Computed values

Calculations on TiZrS4 [C2/m] with r2SCAN+D3(BJ) yield a mean distance from S to its 3 nearest neighbours of 2.492 Å.
Calculations on ScRbSeS [Pm] (1 + 1 superlattice) with HSE06 yield a mean distance from S to its 3 nearest neighbours of 2.640 Å and a mean distance from Se to its 3 nearest neighbours of 2.723 Å.